Task: estimate the result of a mean-field microkinetic model on RPBE//rev-vdW-DF2 (worse than guessing on published processes) for thermal ALD of Rh on Rh(100) from Rh(CH2CHCH2)3, then H2O (doses: 10 Pa for 2 s then 100 Pa for 10 s, with 5 s purges) (remark: this model missed its lab check; the precursor already loosens a ligand as it lands; the model has no sink for the precursor's carbon, so any that stays limits growth; saturation is unsure, as dense layers rebuild the surface; self-limited growth).
Answer: net Rh growth per cycle (300 °C) 0.76 atoms/nm² and net Rh growth per cycle (400 °C) 1.1 atoms/nm²